According to ωB97M-V/SMD//B3LYP-D4 with 12 explicit outer waters, the water-solvated anion C₈H₅O₄⁻ (singlet, protonated at carboxyl O; ligand, in any protonation state: phthalate) has a mean total intrinsic atomic orbital charge on the outer waters of -0.23 e.
According to ωB97M-V/SMD//B3LYP-D4 with 12 explicit outer waters, aqueous C6H15NO3 (singlet, protonated at alcohol O ×3; ligand, in any protonation state: triethanolamine) has a mean total intrinsic atomic orbital charge on the outer waters of -0.22 e.
According to ωB97M-V/SMD//B3LYP-D4 with 12 explicit outer waters, aqueous NH2OH (singlet, protonated at O on N; ligand, in any protonation state: hydroxylamine) has a mean total intrinsic atomic orbital charge on the outer waters of -0.06 e.
At the ωB97M-V/SMD//B3LYP-D4 with 12 explicit outer waters level, aqueous [RuO3(OH)(H2O)]⁻ (trigonal bipyramidal, triplet) shows a mean total intrinsic atomic orbital charge on the outer waters of -0.23 e.
According to ωB97M-V/SMD//B3LYP-D4 with 12 explicit outer waters, aqueous-phase CH₄S (singlet; ligand, in any protonation state: methanethiolate) has a mean total intrinsic atomic orbital charge on the outer waters of -0.05 e.
At the ωB97M-V/SMD//B3LYP-D4 with 12 explicit outer waters level, aqueous [Au(H2O)4]³⁺ (square planar, singlet) shows a mean total intrinsic atomic orbital charge on the outer waters of 1.12 e.
According to ωB97M-V/SMD//B3LYP-D4 with 12 explicit outer waters, aqueous C4H13N3 (singlet; ligand, in any protonation state: diethylenetriamine) has a mean total intrinsic atomic orbital charge on the outer waters of -0.35 e.
At the ωB97M-V/SMD//B3LYP-D4 with 12 explicit outer waters level, aqueous-phase C₄H₅NO₄²⁻ (singlet; ligand, in any protonation state: L-aspartate) shows a mean total intrinsic atomic orbital charge on the outer waters of -0.73 e.
At the ωB97M-V/SMD//B3LYP-D4 with 12 explicit outer waters level, aqueous-phase [La(OH)₂(H₂O)₆]+ (square antiprismatic, spin multiplicity 1) shows a mean total intrinsic atomic orbital charge on the outer waters of -0.01 e.
According to ωB97M-V/SMD//B3LYP-D4 with 12 explicit outer waters, aqueous-phase [Hf(OH)₄(H₂O)₂] (octahedral, S = 0) has a mean total intrinsic atomic orbital charge on the outer waters of 0.05 e.
According to ωB97M-V/SMD//B3LYP-D4 with 12 explicit outer waters, aqueous C9H7NO (singlet, protonated at phenolic O; ligand, in any protonation state: 8-hydroxyquinolinate) has a mean total intrinsic atomic orbital charge on the outer waters of -0.10 e.
According to ωB97M-V/SMD//B3LYP-D4 with 12 explicit outer waters, the aqueous [Mn(OH)₄(H₂O)₂]⁻ ion (high-spin octahedral, S = 2) has a mean total intrinsic atomic orbital charge on the outer waters of -0.53 e.